DFT results

When initially bare diamond(100), with symmetric dimers (2×1), after adsorbing 23.7 F per nm² (1.01 nm² cell) is calculated with r2SCAN+rVV10 (remark: a rebuilt layer, which a real surface needn't reach; from a provisional projection; r2SCAN+rVV10's magnetism here may be an artefact), the mean F-C ICOHP for added F bonded to 1 C is -13.04 eV and the avg. F-C bond order from ICOBI, added F on 1 C is 0.92.